## C15 NbCo2 [Fd-3m], Zr substituting for Nb, 1 in 8
PBE results
DOS within ~0.4 eV of E_F: 1.546 states/eV per atom
DOS spin polarization near E_F: -8.14 %
net μ_spin per cell: 4.645 Bohr magnetons
largest atomic spin magnetic moment: 0.339 Bohr magnetons

## orthorhombic NbN [Amm2], Ta atom occupying a Nb lattice site, 6.25% Ta-doped, under -1.2% (10-10) epitaxial strain
PBE results
DOS within ~0.4 eV of E_F: 0.128 states/eV per atom

## trigonal GeSi3C3Sn [P3m1], neutral Si-site vacancy (site 1 of 3), supercell of 32 atoms
r2SCAN results
DOS within ~0.4 eV of E_F: 0.161 states/eV per atom

## trigonal Ta6C2N [P312], Se atom occupying a C lattice site (site 1 of 2), substituted fraction x = 1/6
PBEsol results
DOS within ~0.4 eV of E_F: 0.359 states/eV per atom

## hexagonal LiZn3 [P63/mmc], Ag atom occupying a Zn lattice site, dopant: Ag, 8.33%
optB86b-vdW results
remark: doubtful: the k-mesh, or the interpolation on it, may be too coarse
DOS within ~0.4 eV of E_F: 0.269 states/eV per atom

## Cr3Si-type Nb3Pt
PBE results
remark: doubtful: the average over energy may be far from the value at the Fermi level itself, and can even change the other way
DOS within ~0.4 eV of E_F: 1.031 states/eV per atom

## rhombohedral Ti8C5 [R-3m]
r2SCAN results
DOS within ~0.4 eV of E_F: 0.469 states/eV per atom

## rhombohedral AgSnSe2 [R-3m], Sb atom occupying a Sn lattice site, substituted fraction x = 1/7
rSCAN results
DOS within ~0.4 eV of E_F: 0.258 states/eV per atom

## HfTaSe4, atomically thin sheet
LDA results
DOS within ~0.4 eV of E_F: 0.382 states/eV per atom

## cubic ordered Zn0.75Cd0.25O [Pm-3m]
PBE results
remark: doubtful
DOS within ~0.4 eV of E_F: 0.032 states/eV per atom

## half-Heusler MgCuSb, Hg atom occupying a Cu lattice site, substituted fraction x = 1/8
rev-vdW-DF2 results
DOS within ~0.4 eV of E_F: 0.173 states/eV per atom

## trigonal HfZr2N3 [P-3m1], Na atom occupying a Hf lattice site, dopant: Na, 11.1%
PBEsol results
DOS within ~0.4 eV of E_F: 0.280 states/eV per atom

## tetragonal TaRe2 [I4/mmm], Mo atom occupying a Re lattice site, substituted fraction x = 1/18
PBEsol results
remark: doubtful: the k-mesh, or the interpolation on it, may be too coarse
DOS within ~0.4 eV of E_F: 0.638 states/eV per atom

## trigonal Ga3AsSb2 [P3m1], neutral Sb-site vacancy (site 1 of 2), supercell of 24 atoms
PBEsol results
remark: doubtful
DOS within ~0.4 eV of E_F: 0.163 states/eV per atom

## Ti3MoSi8 [Imm2], neutral Ti vacancy (site 2 of 2), 36-atom cell
r2SCAN results
DOS within ~0.4 eV of E_F: 0.355 states/eV per atom

## monoclinic ordered Hf0.5Zr0.5Si [P21/c]
revPBE results
DOS within ~0.4 eV of E_F: 0.290 states/eV per atom

## monoclinic Pt2PdNiSi4 [Pm], Au atom occupying a Pt lattice site (next to 2 Pd, 2 Pt and 6 Si), dopant: Au, 25%
RPBE results
DOS within ~0.4 eV of E_F: 0.300 states/eV per atom

## rhombohedral Si4Ge3C [R3m], Co atom occupying a Si lattice site (site 2 of 2), +3% biaxial strain in the (111) plane, 1/16 doping
PBE results
DOS within ~0.4 eV of E_F: 0.190 states/eV per atom

## orthorhombic TlInBi2 [Pmma]
PBEsol results
DOS within ~0.4 eV of E_F: 0.485 states/eV per atom

## trigonal MnZn5O6 [P3m1], Ga atom occupying a Zn lattice site (site 4 of 5), dopant: Ga, 6.67%
PBE results
remark: doubtful
DOS within ~0.4 eV of E_F: 0.064 states/eV per atom
DOS spin polarization near E_F: 37.45 %

## Be3CuO4 [Amm2], Cl substituting for O (next to 4 Be), 1 in 16
PBEsol results
remark: doubtful
DOS within ~0.4 eV of E_F: 0.334 states/eV per atom

## monoclinic NbTi3O8 [P2/m]
PBE results
remark: doubtful
DOS within ~0.4 eV of E_F: 0.344 states/eV per atom

## orthorhombic Ta2NbCN2 [Amm2], Zr atom occupying a Ta lattice site, dopant: Zr, 8.33%
PBEsol results
DOS within ~0.4 eV of E_F: 0.266 states/eV per atom

## TaNbW2S8 [P1], Mo substituting for W (site 2 of 2), 1 in 4
GFN1-xTB (tight binding) results
DOS within ~0.4 eV of E_F: 0.604 states/eV per atom

## orthorhombic ordered Ta0.5Nb0.5C [Pmma], W atom occupying a Nb lattice site, substituted fraction x = 1/8
PBEsol results
DOS within ~0.4 eV of E_F: 0.408 states/eV per atom

## Si2CGe [P3m1], N substituting for C (site 1 of 2), 1 in 8
GFN1-xTB (tight binding) results
DOS within ~0.4 eV of E_F: 0.147 states/eV per atom

## Zr4MoC5 [R-3m], Se substituting for C (site 3 of 3), 6.67% Se
PBE results
DOS within ~0.4 eV of E_F: 0.176 states/eV per atom

## orthorhombic Si3C [Imm2]
PBEsol results
DOS within ~0.4 eV of E_F: 0.152 states/eV per atom

## tetragonal LiCoO2 [P4/mmm]
PBEsol results
DOS within ~0.4 eV of E_F: 0.685 states/eV per atom
DOS spin polarization near E_F: -53.71 %
largest atomic spin magnetic moment: 1.932 Bohr magnetons

## monoclinic Cu3Al [P21/m], neutral Cu-site vacancy (next to 5 Al and 7 Cu), supercell of 32 atoms
PBEsol results
DOS within ~0.4 eV of E_F: 0.293 states/eV per atom

## tetragonal CuIr [P4/mmm]
revPBE results
DOS within ~0.4 eV of E_F: 1.416 states/eV per atom
Drude ħω_p (rms average over x, y and z): 7.277 eV
bare in-plane plasma frequency ω_p,ab: 7.961 eV
unscreened plasma frequency along c: 5.666 eV
ρ_0λ averaged over transport directions: 4.505 10⁻¹⁶ Ω m²
bulk resistivity × MFP, basal plane: 3.988 10⁻¹⁶ Ω m²

## rhombohedral PtZnGa2Al2 [R3m]
PBEsol results
DOS within ~0.4 eV of E_F: 0.333 states/eV per atom